Formula; Symmetry; Theory; Result
Al2Cs3P3; P21/m; r2SCAN+rVV10; "elastic constant (C44) 12.1 GPa; elastic constant (C55) 22.5 GPa; elastic constant (C66) 12.8 GPa; elastic constant (C15) -8.0 GPa; elastic constant (C25) 1.5 GPa; elastic constant (C35) 5.5 GPa"
Al5Au2Sr; Immm; r2SCAN meta-GGA; "elastic constant (C11) 151 GPa; elastic constant (C12) 58.9 GPa; elastic constant (C13) 42.2 GPa; elastic constant (C22) 166 GPa; elastic constant (C23) 57.1 GPa; elastic constant (C33) 171 GPa"